Calculated properties

DFT-r2SCAN run on VRh₈ (No. 139), pressurized to 9 GPa finished: DOS near EF (about ±0.2 eV) = 0.973 states/eV per atom
DFT-r2SCAN run on In₃B₂SbAs₄ (No. 44) finished: DOS near EF (about ±0.2 eV) = 0.115 states/eV per atom
DFT-r2SCAN run on YMn₂Al₂ (No. 139) (remark: not the ground state) finished: DOS near EF (about ±0.2 eV) = 0.613 states/eV per atom, near-EF spin polarization = -15.23 %, maximum spin magnetic moment on a single atom = 3.683 μB
DFT-r2SCAN run on Ni2AgAl3 (P3m1) finished: DOS near EF (about ±0.2 eV) = 0.411 states/eV per atom, GH = 48.88 GPa, polycrystalline Young's modulus (Hill) = 130.2 GPa, elastic stiffness coefficient c11 = 193.9 GPa, elastic stiffness coefficient c12 = 111.5 GPa, elastic stiffness coefficient c13 = 72.00 GPa
DFT-PBEsol run on Co₄Pt₅Cu (No. 123), (001) plane strained biaxially by +2% finished: DOS near EF (about ±0.2 eV) = 1.100 states/eV per atom, near-EF spin polarization = -62.99 %, maximum spin magnetic moment on a single atom = 1.918 μB, orbital moment m_orb of the most strongly magnetic element = 0.083 μB, E_strained − E_unstrained = 10.18 meV per atom, ⟨σ∥⟩ (tension positive) = 5.859 GPa
DFT-PBEsol run on Mo₃Co₂Cu₃ (No. 189) finished: DOS near EF (about ±0.2 eV) = 1.030 states/eV per atom
DFT (LDA) run on V₄Mo₃Fe (No. 123) finished: DOS near EF (about ±0.2 eV) = 0.701 states/eV per atom, near-EF spin polarization = 12.48 %, maximum spin magnetic moment on a single atom = 1.129 μB
DFT-PBEsol run on Fe4Rh5Zn (P4/mmm) finished: DOS near EF (about ±0.2 eV) = 0.740 states/eV per atom, near-EF spin polarization = -62.26 %, maximum spin magnetic moment on a single atom = 3.139 μB
r2SCAN+rVV10 run on Ga₅N₄Sb (No. 160) finished: DOS near EF (about ±0.2 eV) = 0.103 states/eV per atom
AM05 run on Pd₂Au₂In₃Sn (No. 25) finished: DOS near EF (about ±0.2 eV) = 0.324 states/eV per atom
rev-vdW-DF2 run on FeCoPBr (No. 25) finished: DOS near EF (about ±0.2 eV) = 0.696 states/eV per atom, average Fermi velocity = 2.236 10⁵ m/s
rev-vdW-DF2 run on Rh₃Te₄ (No. 166) finished: DOS near EF (about ±0.2 eV) = 0.777 states/eV per atom
OFR2 run on ordered Hf₀.₅Zr₀.₅I₂Cl (No. 5), (001)-plane biaxial strain: +2%, cell clamped out of plane (remark: doubtful) finished: DOS near EF (about ±0.2 eV) = 0.408 states/eV per atom
DFT-HSE06 run on Co₂IrNi (No. 123) finished: DOS near EF (about ±0.2 eV) = 0.360 states/eV per atom, near-EF spin polarization = -41.12 %, maximum spin magnetic moment on a single atom = 2.182 μB
AM05 run on Co₅Ag₃ (No. 156), spin-unpolarized finished: DOS near EF (about ±0.2 eV) = 2.355 states/eV per atom
DFT-r2SCAN run on Ga₂Al₂BSb₅ (No. 160) finished: DOS near EF (about ±0.2 eV) = 0.030 states/eV per atom